{"formula": "cubic In3ZnPt4Mg4", "sg": "P-43m", "xc": "hybrid DFT (HSE06)", "ΔEf [eV atom⁻¹]": -0.6}
{"formula": "tetragonal SnVTi", "sg": "I4/mmm", "xc": "SCAN+rVV10", "remark": "doubtful: it includes the strain energy of another functional's geometry", "ΔEf [eV atom⁻¹]": -0.3}
{"formula": "triclinic Hg4Cd2SeS5", "sg": "P1", "xc": "DFT (PBEsol)", "ΔEf [eV atom⁻¹]": -0.4}
{"formula": "orthorhombic Zn3CuSr", "sg": "Cmcm", "xc": "DFT (PBEsol)", "ΔEf [eV atom⁻¹]": -0.2}
{"formula": "orthorhombic Pt2Hf3Sc", "sg": "Pmc21", "xc": "DFT (PBEsol)", "ΔEf [eV atom⁻¹]": -0.8}
{"formula": "tetragonal Mn2YGeSi", "sg": "I4mm", "xc": "hybrid DFT (HSE06)", "remark": "doubtful: it includes the strain energy of another functional's geometry", "ΔEf [eV atom⁻¹]": -0.3}
{"formula": "tetragonal TiHf2Si2", "sg": "P4/mbm", "xc": "SevenNet-0 (machine-learned potential)", "ΔEf [eV atom⁻¹]": -0.8}
{"formula": "monoclinic Sb4As2TeSe3", "sg": "Cm", "xc": "MACE-MPA-0 (machine-learned potential)", "remark": "doubtful: it includes the strain energy of another functional's geometry", "ΔEf [eV atom⁻¹]": -0.1}
{"formula": "orthorhombic GaKH2", "sg": "Cmcm", "xc": "PET-OMat-S (machine-learned potential)", "ΔEf [eV atom⁻¹]": -0.2}
{"formula": "ZrTiN", "sg": "Pmmn", "xc": "rMS-RPBEl", "remark": "doubtful: it includes the strain energy of another functional's geometry", "ΔEf [eV atom⁻¹]": -1.1}
{"formula": "rhombohedral SnAu6Rb2Si", "sg": "R3m", "xc": "TM", "ΔEf [eV atom⁻¹]": -0.1}
{"formula": "monoclinic Sc4AsTe4", "sg": "C2/m", "xc": "r2SCAN+SOC", "remark": "doubtful: it includes the strain energy of another functional's geometry", "ΔEf [eV atom⁻¹]": -1.5}
{"formula": "monoclinic PdTiZr2Te8", "sg": "Pm", "xc": "hybrid DFT (HSE06)", "remark": "doubtful: it includes the strain energy of another functional's geometry", "ΔEf [eV atom⁻¹]": -0.8}
{"formula": "Fe10Si", "sg": "C2/m", "xc": "MACE-MPA-0 (machine-learned potential)", "ΔEf [eV atom⁻¹]": -0.1}
{"formula": "monoclinic ZnNiRh4", "sg": "C2/m", "xc": "DFT (LDA)", "remark": "doubtful: it includes the strain energy of another functional's geometry", "ΔEf [eV atom⁻¹]": 0.0}
{"formula": "tetragonal Co2RuTa", "sg": "I4/mmm", "xc": "DFT (r2SCAN)", "ΔEf [eV atom⁻¹]": 0.0}